NaO (space group Immm), ε<sub>biax</sub> = -3.6% in the (010) plane, all other strains zero
functional: HSE06@PBE
calculated E<sub>g</sub>^dir: 4.167 eV

CoPd (space group P3m1), spins ferromagnetic
functional: GGA-PBEsol
net magnetic moment μ: 1.04 Bohr magnetons per atom
measured: CoPd (phase not stated): saturation moment per atom 1.16 μB